Calculated properties

amorphous Ga-Zn-O with Ga:Zn = 5:1, Ga atom (bonded to 4 O at 1.84 to 1.97 Å), no defects, quench #2 by r²SCAN (remark: such values missed their lab check; a learned potential made the glass; the sign means little, as η is near 1) → gallium-71 quadrupolar coupling C_Q -20.9 MHz, EFG asymmetry parameter η 0.90
amorphous form of InGaZnO4, Ga atom (bonded to 5 O; 3.93 Å from the defect) at an O vacancy (charge +2; the missing O was bonded to 1 Ga and 3 Zn; nearest metals Zn at 2.1 Å, Zn at 2.6 Å, Zn at 2.7 Å, Ga at 2.9 Å and In at 3.5 Å) by HSE06 on r²SCAN geometries (remark: such values missed their lab check; a learned potential made the glass) → gallium-71 quadrupolar coupling C_Q -14.3 MHz
amorphous In-Ga oxide (In:Ga = 2:1), Ga atom (bonded to 5 O at 1.88 to 2.22 Å), defect-free, quenched sample 1 by LAK on r²SCAN geometries (remark: such values missed their lab check; a learned potential made the glass) → gallium-71 quadrupolar coupling C_Q -22.6 MHz
amorphous Ga-Zn oxide (Ga:Zn = 1:5), Ga atom (bonded to 4 O at 1.78 to 1.88 Å), defect-free, quenched sample 1 by LAK on r²SCAN geometries (remark: such values missed their lab check; a learned potential made the glass) → gallium-71 quadrupolar coupling C_Q -20.4 MHz
amorphous InGaZnO_x (In/Ga/Zn molar ratio 4/2/3), Ga atom (bonded to 4 O; to 5 O without the defect; 3.07 Å from the defect) at interstitial H (charge -1; as H on metal; nearest metals In at 1.7 Å, In at 2.1 Å, Zn at 2.9 Å, Ga at 3.0 Å and In at 3.1 Å) by HSE06 on r²SCAN geometries (remark: such values missed their lab check; a learned potential made the glass; usually not the lowest form at this charge) → gallium-71 quadrupolar coupling C_Q -19.9 MHz
amorphous In-Ga-Zn oxide (In:Ga:Zn = 2:1:1), Ga atom (with a share of the trapped electrons; neighbours O at 1.83, 1.87 and 1.91 Å; nearest metal Ga at 2.64 Å; 1.58 Å from the defect) at an O vacancy (charge 0; the missing O was bonded to 1 In and 2 Ga; nearest metals Ga at 1.6 Å, Ga at 1.6 Å, In at 2.1 Å, Zn at 3.2 Å and In at 3.2 Å) by r²SCAN (remark: such values missed their lab check; a learned potential made the glass) → gallium-71 quadrupolar coupling C_Q -11.7 MHz, EFG asymmetry parameter η 0.43
amorphous InGaZnO_x (In/Ga/Zn molar ratio 1/1/2), Ga atom (neighbours O at 1.80, 1.82 and 1.86 Å; H at 1.68 Å; nearest metal Zn at 2.88 Å; 1.68 Å from the defect) at an O vacancy holding one H (charge +1; as H on metal; the missing O was bonded to 1 In, 1 Ga and 2 Zn; nearest metals Zn at 1.9 Å, Ga at 1.9 Å, In at 2.2 Å, Zn at 2.4 Å and In at 3.4 Å) by LAK on r²SCAN geometries (remark: such values missed their lab check; a learned potential made the glass; the sign means little, as η is near 1) → gallium-71 quadrupolar coupling C_Q 16.0 MHz, EFG asymmetry parameter η 0.93
amorphous In-Ga-O with In:Ga = 1:2, Ga atom (bonded to 4 O; to 5 O without the defect; 1.79 Å from the defect) at an O vacancy (charge +2; the missing O was bonded to 1 In and 2 Ga; nearest metals Ga at 1.8 Å, Ga at 2.2 Å, In at 2.7 Å, Ga at 3.5 Å and Ga at 3.5 Å) by LAK on r²SCAN geometries (remark: such values missed their lab check; a learned potential made the glass; includes a lasting rearrangement of the glass) → gallium-71 quadrupolar coupling C_Q 17.0 MHz